{"formula": "CoIr3", "sg": "P4/mmm", "xc": "r2SCAN + SOC", "magnetocrystalline anisotropy coefficient [MJ/m³]": 6.08, "E_MCA [meV per magnetic atom]": 2.0, "anisotropy field [T]": 36, "dimensionless magnetic hardness (κ)": 6.46, "theoretical (BH)_max [kJ/m³]": 36, "μ₀M_spin [T]": 0.43}